Computed values

- germanium (Ge), Zn in an interstitial position (Zn_i), zero net charge: HSE06 (remark: from a small supercell, whose images affect the defect strongly) shortest Zn–Ge distance around Zn (×4) 2.57 Å, stretching force constant between zinc and each of its 4 nearest germanium atoms 3.4 eV/Å², Zn–Ge distance (5th to 10th nearest Ge atoms) 2.87 Å, Zn–Ge stretching force constant for the 5th to 10th nearest Ge atoms 1.5 eV/Å²